Calculated properties

Hf₃As₂ in #62; r²SCAN; orbital-resolved DOS at EF for Hf 5d (eV⁻¹ per Hf atom) 0.58; orbital-resolved DOS at EF for As 4s (eV⁻¹ per As atom) 0.009; orbital-resolved DOS at EF for As 4p (eV⁻¹ per As atom) 0.065
Ru₂SbAs₃ in #6; r²SCAN; splitting of the top two valence bands 0.28 eV
CsTiPS₅ in #2; r2SCAN+rVV10; mean atomic volume 26 Å³/atom
La₃FeSiS₇ in #173; r²SCAN; average Bader volume of La 20.7 Å^3; average Bader volume of Fe 11.8 Å^3; average Bader volume of Si 5.4 Å^3; average Bader volume of S 26.9 Å^3
V₂CrPd in #123; r²SCAN; local magnetic moment on V 1.50 μ_B; local magnetic moment on Cr -1.66 μ_B; local magnetic moment on Pd 0.15 μ_B
Hf₃FeGe₃ in #12; r²SCAN; nearest-neighbour bond length d(Fe–Ge) 2.32 Å; shortest Ge–Ge bond length 2.57 Å; nearest-neighbour bond length d(Hf–Ge) 2.69 Å
monoclinic calcium ferrate(IV); HSE; calculated band gap 0.2 eV
Sb4O5F2 in P21/c; r2SCAN+rVV10; calculated band gap 3.2 eV
Na2PoO2(OH)4 in C2/c; r2SCAN+rVV10; formation enthalpy -1.2 eV/atom
CuZn(SeO₃)₂ in #14; r²SCAN; μ_0M_s 0.10 T
Zr₂PdAl₂ in #127; r²SCAN; nearest-neighbour bond length d(Pd–Al) 2.50 Å; nearest-neighbour bond length d(Zr–Al) 2.81 Å
CdGe5Br12 in C2/m; r2SCAN+rVV10; nearest-neighbour bond length d(Cd–Br) 2.78 Å; nearest-neighbour bond length d(Ge–Br) 2.81 Å
β-nickel oxalate; r2SCAN+U; magnetic moment per atom 0.0 μ_B/atom
Fe₂CrCl₈ in #8; r2SCAN+U+rVV10; formation enthalpy -1.1 eV/atom
Ni₄Ge₃As₉ in #8; r²SCAN; average Bader volume of Ni 12.3 Å^3; average Bader volume of Ge 18.5 Å^3; average Bader volume of As 19.9 Å^3
Ba2Ag5Al5 in Amm2; r²SCAN; DOS(EF) 0.35 per eV per atom
NaZr₂F₈ in #12; r²SCAN; modulus of the zirconium nuclear quadrupole coupling e²Qq/h 8.26 MHz; maximum zirconium nuclear quadrupole resonance (NQR) frequency 2.26 MHz
Ni₆PdPt in #123; r²SCAN; compression modulus 205 GPa
Cu₄AlS₄ in #121; r²SCAN; interband ε2 averaged over 800–2500 nm 1.8
K₂PmSmTe₄ in #10; r2SCAN+rVV10; hole effective mass along the b axis 0.38 mₑ; hole effective mass along the a axis 0.38 mₑ; out-of-plane hole effective mass (⊥ ab) 2.0 mₑ
LaPd12 in I4/mmm; r²SCAN; spectral width of the indefinite-permittivity range 0.00 eV; interband ε2 averaged over 800–2500 nm 49
YIrAl2 in Cmcm; r²SCAN; DOS(EF) 0.60 per eV per atom
Rh₅PdSn₃ in #193; r²SCAN; mean atoms-in-molecules (AIM) charge on Rh -0.45 e; mean atoms-in-molecules (AIM) charge on Pd -0.23 e; mean atoms-in-molecules (AIM) charge on Sn 0.82 e
Ba₃Pt₂Au₄ in #12; r²SCAN; DOS(EF) 0.32 per eV per atom